{"formula": "As2SnZn", "sg": "#112", "xc": "r2SCAN+rVV10", "bulk modulus B0 [GPa]": 65}
{"formula": "NbTi2", "sg": "#164", "xc": "r2SCAN", "maximum local magnetic moment [μB]": 0.65, "μ0M [T]": 0.00, "magnitude of the spin polarisation P at the Fermi energy [%]": 0.00, "energy of the lowest non-ferromagnetic order relative to the ferromagnetic state [meV per magnetic atom]": -5}
{"formula": "CuNb3Sc2", "sg": "#123", "xc": "r2SCAN", "atomic volume [Å3/atom]": 18.6}
{"formula": "Ag2LuPd2", "sg": "#12", "xc": "r2SCAN", "bulk modulus B0 [GPa]": 120}
{"formula": "TaRhGe", "sg": "F-43m", "case": "(110) surface", "xc": "r2SCAN+rVV10", "work function φ [eV]": 4.44}
{"formula": "BCu3K4O5", "sg": "#62", "xc": "r2SCAN+U", "D_calc [g/cm^3]": 3.09, "energy relative to competing phases [meV/atom]": 50}
{"formula": "Ba2BiO6Y", "sg": "#12", "xc": "HSE06", "computed direct band gap [eV]": 3.74}
{"formula": "Au3Cu3Nb2Se8", "sg": "#160", "xc": "r2SCAN", "shear modulus G [GPa]": 20, "Young's modulus E [GPa]": 49}
{"formula": "Be4SeTe4Zn", "sg": "#160", "case": "temperature: 300", "xc": "r2SCAN", "lattice thermal conductivity κL in the c direction at room temperature from the phonon BTE with the r2SCAN functional [W/(m K)]": 16.97}
{"formula": "Al3As4In", "sg": "#215", "xc": "r2SCAN", "heat of formation [eV atom⁻¹]": -0.56}
{"formula": "In3S2Se2", "sg": "#166", "xc": "r2SCAN+rVV10, from the optical spectrum", "plasma frequency of the conduction electrons [eV]": 3.39}
{"formula": "BrOY", "sg": "#129", "xc": "r2SCAN", "bulk modulus B0 [GPa]": 31}
{"formula": "As2Ge5Zn", "sg": "#115", "case": "temperature: 300", "xc": "Boltzmann equation in r2SCAN", "remark": "without scattering by electrons", "lattice thermal conductivity (κxx + κyy + κzz)/3 at room temperature in r2SCAN [W/(m K)]": 25.1, "lowest directional κL at room temperature (r2SCAN, phonon BTE) [W/(m K)]": 17.93, "lattice thermal conductivity anisotropy ratio κ_max/κ_min at room temperature (BTE, r2SCAN)": 1.60}
{"formula": "Al2PbTe4", "sg": "#56", "xc": "r2SCAN", "D_calc [g/cm^3]": 5.34, "energy relative to competing phases [meV/atom]": 13, "cohesion energy [eV atom⁻¹]": 3.26}
{"formula": "Cs3CuGeTe4", "sg": "#19", "case": "temperature: 300", "xc": "Boltzmann equation in PET-MAD, on a structure that the potential relaxed and DFT didn't", "MLIP-BTE ⟨κ_lat⟩ at room temperature [W/(m K)]": 0.25, "lattice thermal conductivity along the most conductive direction at room temperature from the Boltzmann transport equation with a machine-learned potential [W/(m K)]": 0.26, "lowest directional lattice thermal conductivity at room temperature from the Boltzmann transport equation with a machine-learning interatomic potential [W/(m K)]": 0.24, "max-to-min anisotropy ratio of the phonon thermal conductivity at room temperature from BTE calculations with a machine-learned force field": 1.11, "mean phonon thermal conductivity κph at room temperature for isotopically pure material (Boltzmann transport, machine-learned force field) [W/(m K)]": 0.25, "MLIP-predicted mean relative line width of the phonon modes at room temperature from the Peierls-Boltzmann equation [%]": 5.57}
{"formula": "Tl2Ba2Mg11Sb2F34", "sg": "P-1", "xc": "r2SCAN", "bulk modulus B0 [GPa]": 56}
{"formula": "Br4In3", "sg": "#221", "xc": "r2SCAN+rVV10", "D_calc [g/cm^3]": 4.71, "energy relative to competing phases [meV/atom]": 151, "cohesion energy [eV atom⁻¹]": 2.65, "density of states at the Fermi energy [per eV per atom]": 0.37}
{"formula": "IrSSi", "sg": "#14", "case": "(110)-oriented surface", "xc": "r2SCAN", "surface energy per unit area [J m⁻²]": 1.37}
{"formula": "HfS4Sn2", "sg": "#62", "xc": "r2SCANh", "computed energy band gap [eV]": 1.76}
{"formula": "Sr2YbNb4O8Te", "sg": "P21/m", "xc": "PBEsol", "D_calc [g/cm^3]": 6.77, "energy relative to competing phases [meV/atom]": 28}
{"formula": "Al3IrTa2", "sg": "#194", "case": "(11-20)-oriented surface", "xc": "r2SCAN", "surface energy per unit area [J m⁻²]": 2.27}
{"formula": "La4O24Pb4Ti7", "sg": "#139", "case": "(001)-oriented surface", "xc": "r2SCAN", "surface energy per unit area [J m⁻²]": 0.66}
{"formula": "AsB2P", "sg": "#122", "xc": "Boltzmann equation in r2SCAN", "ratio of coherence conductivity κc to total lattice thermal conductivity κL at room temperature (BTE with the r2SCAN functional) [%]": 0.09, "lattice thermal conductivity anisotropy ratio κ_max/κ_min at room temperature (BTE, r2SCAN)": 1.00, "lowest directional κL at room temperature (r2SCAN, phonon BTE) [W/(m K)]": 262.76, "average phonon linewidth-to-frequency ratio at room temperature from the Boltzmann transport equation with r2SCAN [%]": 0.12, "orientation-averaged phonon thermal conductivity at room temperature from r²SCAN Boltzmann transport calculations [W/(m K)]": 262.93, "r²SCAN κl,avg at room temperature and grain size d = 20 nm [W/(m K)]": 12.6}
{"formula": "Ti4GaN2", "sg": "Cmcm", "xc": "r2SCAN", "shear modulus G [GPa]": 121, "Young's modulus E [GPa]": 300}